First-principles data

crystal	symmetry	case	functional	remark	result
CoKCl₃	-	(10-10)-cut slab, about 12 Å thick (on the ordered crystal's own axes), with Na for the outermost K	SOGGA	-	work function 5.11 eV
IrTaO₄	C2/m	neutral vacancy on the Ta sublattice, 48-atom cell	LDA	doubtful: the moment doesn't fit the electron count, so bands are partly filled on this k-mesh	net spin moment of the cell 2.273 μB; largest spin moment on one atom 0.790 μB
Mn₃Ta₂Hf(110)	P4/mmm	6.5 Å film	HSE06	-	density of states within about 0.2 eV of the Fermi level 0.583 states/eV per atom; spin polarisation near the Fermi level -37.07 %; largest spin moment on one atom 3.483 μB
NbPt2	Immm	Au substituting for Pt, 1 in 18	PBEsol	-	substitution energy 0.79 eV